Computed values

According to PW91, a sheet of thallium bromide TlBr (+3.2% in-plane biaxial strain) has an electron affinity (EA) of 2.62 eV.
According to rev-vdW-DF2, a sheet of Pb4S3Se (remark: doubtful) has an electron affinity (EA) of 3.47 eV.